First-principles data

HSE06 predicts that the (100) face of tetragonal AgGa2Rh2 [P4/mbm] (film thickness 14.2 Å) (remark: doubtful: it includes the strain energy of another functional's geometry) has a specific surface energy of 1.72 J m-2.
HSE06 predicts that the (11-20) face of trigonal CdCl6SbTl [P312] (film thickness 10.2 Å) has a specific surface energy of 0.09 J m-2.
HSE06 predicts that the (101) face of tetragonal PtV8 [I4/mmm] (film thickness 5.7 Å) (remark: doubtful: it includes the strain energy of another functional's geometry) has a specific surface energy of 2.87 J m-2.
r²SCAN+D3(BJ) gives the (11-20) face of rhombohedral AgCu4Pt2 [R3m] (film thickness 5.4 Å) a specific surface energy of 2.23 J m-2.